Computed values

- Hf5Si3 [I4/mcm]: r2SCAN meta-GGA R(450 nm) 45 %, R(550 nm) 48 %, R(633 nm) 47 %, R(650 nm) 47 %
- Ta₃SnC₂ [P6₃/mmc]: r2SCAN meta-GGA R(450 nm) 53 %, R(550 nm) 59 %, R(633 nm) 61 %, R(650 nm) 61 %
- TiVMoAl [F-43m]: r2SCAN meta-GGA R(450 nm) 54 %, R(550 nm) 51 %, R(633 nm) 54 %, R(650 nm) 55 %
- Sr₂Ag₄SnBi₃ [P-4m2]: r2SCAN+rVV10 R(450 nm) 43 %, R(550 nm) 41 %, R(633 nm) 42 %, R(650 nm) 43 %
- SrAuGa4 [Cmcm]: r2SCAN meta-GGA R(450 nm) 67 %, R(550 nm) 71 %, R(633 nm) 70 %, R(650 nm) 70 %
- YPd₈ [I4/mmm]: r2SCAN meta-GGA R(450 nm) 47 %, R(550 nm) 56 %, R(633 nm) 62 %, R(650 nm) 63 %
- TiRhPdIn [F-43m]: r2SCAN meta-GGA R(450 nm) 51 %, R(550 nm) 43 %, R(633 nm) 44 %, R(650 nm) 45 %
- Sc4Ni3Si [Pmm2]: r2SCAN meta-GGA R(450 nm) 46 %, R(550 nm) 54 %, R(633 nm) 56 %, R(650 nm) 57 %
- TiNbCuAu [P4mm]: r2SCAN meta-GGA R(450 nm) 54 %, R(550 nm) 63 %, R(633 nm) 59 %, R(650 nm) 60 %
- Y₂Pd₃Zn [P6₃/mmc]: r2SCAN meta-GGA R(450 nm) 52 %, R(550 nm) 55 %, R(633 nm) 58 %, R(650 nm) 58 %
- Ca2Rh2GeSi [P4mm]: r2SCAN meta-GGA R(450 nm) 37 %, R(550 nm) 51 %, R(633 nm) 48 %, R(650 nm) 48 %
- Y₅RuRh₄ [P4/mmm]: r2SCAN meta-GGA R(450 nm) 34 %, R(550 nm) 43 %, R(633 nm) 53 %, R(650 nm) 56 %